DFT results

strained cells' stresses (r2SCAN+U) predicts that delafossite CuRhO2 [R-3m] (temperature: 600, bands: hse06, carriers: holes, doping: 19) has a longitudinal modulus, as AMSET was given it of 242 GPa. r2SCAN meta-GGA predicts that Co4TiSc3 [Im-3m] has a share of the positive part of the expansion at 300 K that modes with a negative Grüneisen parameter cancel, by r2SCAN of 0.00 %, a mean linear thermal expansion at 300 K in the full quasi-harmonic approximation by r2SCAN of 10.5 10⁻⁶/K and an estimated high-temperature thermal pressure coefficient by r2SCAN of 3.55 MPa/K. rev-vdW-DF2 predicts that alpha-tetrafluoromethane [C2/c] has an energy of formation of -1.90 eV/atom. r2SCAN+rVV10 predicts that ZnCdTeSe [R3m] has an energy of formation of -0.64 eV/atom. strained cells' stresses (r2SCAN+rVV10) predicts that mercuric sulfide [Pnma] (temperature: 900, carriers: electrons, doping: 19) has a longitudinal modulus, as AMSET was given it of 43 GPa. r2SCAN meta-GGA predicts that NbTi6Gd9O28 [Pm] has a lowest optical vibration at Γ of 29 cm⁻¹. r2SCAN meta-GGA gives the (32-51) surface of AlNb6Ta [R-3m] a surface energy of 2.48 J/m2. r2SCAN meta-GGA gives CuCo2Te4 [Fd-3m] a density of 7.49 g/cm³, an energy above competing phases of -27 meV/atom, a cohesive energy of 3.37 eV/atom and a states at Fermi level of 0.35 per eV per atom.